{"compound": "baddeleyite (ZrO2)", "system": "Y_Zr-Y_Zr, charge -1, spin 1/2, about C1 symmetry, nucleus: O with 1 Zr at 2.12 Å and 2 Y at 2.27 to 2.34 Å, with the most spin", "method": "HSE06", "remark": "this charge is never the stable one", "l = 1 component of the spin population in the atom's PAW sphere [electrons]": 0.667}
{"compound": "α-quartz GeO2", "system": "Mg_Ge, charge +2, spin 2, about C1 symmetry, nucleus: O with 1 Ge at 1.80 Å, with the most spin", "method": "HSE06", "remark": "a lower, rearranged state exists; the ground state is unsure", "l = 1 component of the spin population in the atom's PAW sphere [electrons]": 0.811}
{"compound": "HfZrO4", "space_group": "Pc, no. 7", "system": "C_O-Ti_Hf, polar orthorhombic phase, Hf and Zr in alternate (001) planes, charge +1, spin 1/2, on the O site with 2 Hf and 1 Zr at a mean 2.11 Å, about C1 symmetry, nucleus: O with 1 C at 1.38 Å, 1 Ti at 1.98 Å and 1 Zr at 2.27 Å, 1.38 Å from the atom with the most spin", "method": "HSE06", "remark": "this charge is never the stable one", "l = 1 component of the spin population in the atom's PAW sphere [electrons]": 0.120}
{"compound": "α-Al2O3", "system": "Ga_Al-La_Al, charge -1, spin 1/2, about C1 symmetry, nucleus: O with 2 Al at 1.79 to 1.90 Å, 1 Ga at 2.12 Å and 1 La at 2.13 Å, 2.12 Å from the atom with the most spin", "method": "HSE06", "remark": "this charge is never the stable one", "l = 1 component of the spin population in the atom's PAW sphere [electrons]": 0.030}
{"compound": "wurtzite AlN", "space_group": "P6_3mc, no. 186", "system": "Mg_Al-S_N, charge +1, spin 1/2, about Cs symmetry, nucleus: N with 3 Al at 1.90 to 1.96 Å and 1 Mg at 2.12 Å, with the most spin", "method": "HSE06", "l = 1 component of the spin population in the atom's PAW sphere [electrons]": 0.460}
{"compound": "HfO2", "space_group": "Pca2_1, no. 29", "system": "Y_Hf-Zr_Hf, charge +1, spin 1, about C1 symmetry, nucleus: O with 3 Hf at 2.13 to 2.27 Å and 1 O at 2.34 Å, with the most spin", "method": "HSE06", "remark": "the electron may be partly the host's own", "l = 1 component of the spin population in the atom's PAW sphere [electrons]": 0.495}
{"compound": "cubic Y2O3", "space_group": "Ia-3, no. 206", "system": "Si_Y-H_i, charge +1, spin 1/2, on the Y site with 6 O at a mean 2.28 Å, about C1 symmetry, nucleus: O with 3 Y at 2.20 Å, 2.9 Å from the atom with the most spin", "method": "HSE06", "remark": "this charge is never the stable one", "l = 1 component of the spin population in the atom's PAW sphere [electrons]": 0.023}
{"compound": "rock salt MgO", "system": "Sc_Mg-Sc_Mg, charge 0, spin 1, about D2h symmetry, nucleus: O with 4 Mg at 2.00 to 2.15 Å and 2 Sc at 2.17 Å, 2.17 Å from the atom with the most spin, mean of 2 alike", "method": "HSE06", "l = 1 component of the spin population in the atom's PAW sphere [electrons]": 0.011}
{"compound": "alpha-quartz SiO2", "space_group": "P3_221, no. 154", "system": "Mg_Si-Li_i, charge +1, spin 1, about C2 symmetry, nucleus: O with 2 Si at 1.59 to 1.64 Å, 2.52 Å from the atom with the most spin, mean of 2 alike", "method": "HSE06", "remark": "the ground state is unsure", "l = 1 component of the spin population in the atom's PAW sphere [electrons]": 0.047}
{"compound": "wurtzite GaN", "system": "Ca_Ga-Li_i, charge +1, spin 1/2, about Cs symmetry, nucleus: N with 3 Ga at 1.96 to 2.00 Å and 1 Ca at 2.17 Å, with the most spin", "method": "HSE06", "l = 1 component of the spin population in the atom's PAW sphere [electrons]": 0.516}
{"compound": "HfSiO4", "space_group": "I41/amd", "system": "F on O's site next to Si on Hf's site, charge 0, spin 1/2, about C1 symmetry, nucleus: O with 2 Si at 1.66 to 1.70 Å and 1 Hf at 2.30 Å, 1.7 Å from the atom with the most spin", "method": "HSE06", "l = 1 component of the spin population in the atom's PAW sphere [electrons]": 0.032}